Calculated properties

SiMe3(NHSiMe3) adsorbed on hydroxylated monoclinic HfO2(001), with 7.6 bridging OH per nm², coverage 0.95 × 10¹⁴ cm⁻², molecular state; rev-vdW-DF2//r²SCAN+rVV10 (remark: not checked against measurements); adsorption energy, defined as E(adsorbate/surface) − E(surface) − E(free adsorbate) -0.85 eV
the reaction SiH4* → SiH3* + H* on Co/Si-terminated CoSi(100) precovered with 3.4 CH2CHCH2 per nm², 1.17 nm² cell; r²SCAN+rVV10//rev-vdW-DF2 (remark: the same calculation in rev-vdW-DF2 missed its lab check on clean surfaces' barriers; the layer rearranges into a higher form than its reference, and a lower one may exist; the slab's lower magnetic state isn't used); reverse E_a relative to isolated adsorbed products 0.53 eV; transition-state level on the energy profile, with the gas-phase reactant as zero -0.86 eV
Ru(0001), with a quarter layer of O in hcp hollows (2×2), band of the umbrella of CH3 bonded to In (2 modes per cell) at the reacting site after the step InMe3 → InMe2* + Me*, in-plane cell area of 1.0 nm²; rev-vdW-DF2 (remark: such values missed their lab check in r2SCAN+rVV10; the product may have lower forms); mean harmonic wavenumber weighted by IR intensity 1155 cm-1
bare Mo(110), band of the C-H stretch of CH bonded to two C and two Mo (4 modes per cell) at the reacting site before the step C5H5* + H* → CpH (earlier: CpH dissociates at a bond to H), 1.1 nm² cell; rev-vdW-DF2 (remark: such values missed their lab check in r2SCAN+rVV10); mean harmonic wavenumber weighted by IR intensity 3042 cm-1
gaseous SF6, name: sulfur hexafluoride; binary-encounter-Bethe (BEB) theory on G0W0 levels//ωB97X-D3(BJ) (remark: not checked against measurements); total electron-impact ionization cross section Q_ion(20 eV) 0.656 Å²; total electron-impact ionization cross section Q_ion(30 eV) 3.29 Å²; total electron-impact ionization cross section Q_ion(50 eV) 6.60 Å²; total electron-impact ionization cross section Q_ion(70 eV) 8.17 Å²; total electron-impact ionization cross section Q_ion(100 eV) 9.02 Å²; total electron-impact ionization cross section Q_ion(200 eV) 8.57 Å²
aqueous cleavage of the Si-Si bond of SiF-Si at a corner of a ten-atom cage cut from silicon and capped with H, as on a (111) face (a cluster model of silicon) by water (helped by H3PO4), 3 additional explicit water molecules, 1 M etchant, associative mechanism; ωB97M-V/SMD//B3LYP-D4 (remark: this method missed its lab check); E_el(reactant complex) − E_el(separated reactants) -33.0 kJ mol⁻¹; ΔE‡_el (separated reactants → TS1, Si-O bond formation) 24.2 kJ mol⁻¹; E_elec rel. to isolated reactants (INT, adduct) 17.6 kJ mol⁻¹; ΔE(TS2) relative to separated reactants, Si-Si bond cleavage with 2 H transfers 55.7 kJ mol⁻¹; electronic energy change from the isolated reactants to the product complex -103.7 kJ mol⁻¹
tetragonal (P42/nmc) phase of Hf₀.₅Zr₀.₅O₂ doped with Sc on 12.5% of cation sites, with 3.12% of the O sites vacant for charge compensation, epitaxially strained to the (111) plane of the polar phase at 0% biaxial strain, in its own lowest-energy orientation, single Hf₁₄Zr₁₄Sc₄O₆₂ SQS; HSE06 on r²SCAN+rVV10 geometries (remark: not checked against measurements); energy of the highest filled state with respect to the polar Pca2_1 film's, with the anions as the alignment reference -0.09 eV; conduction band minimum relative to that of the polar Pca21 film (aligned at the anions) 0.37 eV
gaseous SiF3(hmds), name: (bis(trimethylsilyl)amino)trifluorosilane; binary-encounter-Bethe (BEB) theory on G0W0 levels//ωB97X-D3(BJ) (remark: not checked against measurements); electron energy at the peak of the ionisation cross section 78 eV
the reaction RhCp(CO)2* + H* → Rh(CO)2* + CpH* on Rh(100); optB88-vdW//rev-vdW-DF2 (remark: this method puts whole depositions too far uphill; an adsorbate's ring lies on the surface, and has nearly left its metal); ΔE_r (each adsorbed species calculated separately) -0.20 eV
polar orthorhombic (Pca21) Hf0.5Zr0.5O2, clamped to the polar phase's (011) plane at +2% biaxial strain, in its own lowest orientation, one quasi-random Hf16Zr16O64 cell; r²SCAN+rVV10 (remark: not checked against measurements); smallest pseudocubic lattice constant 5.046 Å; intermediate axis length of the pseudocubic unit cell 5.083 Å; longest pseudocubic lattice parameter 5.355 Å
hydroxylated α-Al₂O₃(0001) (15.3 bridging OH/nm²), ordered monolayer of the aminosilane C10H16F9NSi (O-H* + R-SiMe2(NMe2) → O-SiMe2R* + HNMe2, R = 1H,1H,2H,2H-perfluorohexyl), 2.04 molecules/nm², 2 per cell; rev-vdW-DF2 (remark: this kind of calculation missed its lab check; such tilts were far too large); average angle between the molecular tails and the surface normal 38 deg
pseudomorphic Si₀.₅Ge₀.₅/Si(001), Ge atom (bonded to 1 Si at 2.41 Å and 2 Ge at 2.48 to 2.50 Å; 2.0 Å from the defect's centre; 6.1 Å into the Si0.5Ge0.5 from the interface) at a Si vacancy (charge -2; 4.9 Å into the Si0.5Ge0.5 from the interface) in a stack; HSE06 ΔSCF (remark: atoms' shifts narrowly missed their lab check; one small model of the interface); shift in the germanium 2p core-electron binding energy from its mean inside the pristine Si₀.₅Ge₀.₅ -1.17 eV
titanium disilicide (TiSi₂) in Fddd, no. 70, chlorine displaced off-center from the titanium lattice site, a < b < c axis setting; r2SCAN (remark: another form may be the real one; only metastable, as the same atoms are lower as a pair); ΔV_rel, 192-site supercell 12.4 Å^3; d_min(defect–Si) 2.23 Å; off-center displacement of the Cl defect atom 1.07 Å; Bader charge of the Cl defect atom -0.97 e
HCO(ads) on Mo₃Si(110) with Si termination and a precoverage of 17.7 Si/nm², in-plane cell area 1.35 nm²; rev-vdW-DF2 (remark: the surface itself rearranges; the search may have missed a lower arrangement of the layer); net QTAIM charge on the adsorbate -1.82 e; change in work function due to adsorption -0.15 eV; highest harmonic vibrational frequency of the adsorbate 2943 cm-1
an extra In atom in amorphous Y2O3, charge +2, Fermi level at mid-gap, mean over cells' lowest sites; DD-PBE0 on r²SCAN geometries (remark: not checked against measurements; a learned potential made the glass; the glass settled further in some cells); solution energy relative to a free In atom -1.51 eV
Si on C's site near the interface of nitrided SiO2 on the polar faces of 4H-SiC, 3.1 Å into the 4H-SiC from interface 2, the C face, (000-1), of 4H-SiC against nitrided SiO2, at a site bonded to 4 Si; TASK (remark: one site in one model; a metastable level in HSE06; includes a wider rearrangement of the stack; not converged with the cell's size; a broken-symmetry spin state; the same calculation in HSE06 missed its lab check); thermodynamic transition level ε(+3/+2) relative to the 4H-SiC valence band maximum 0.19 eV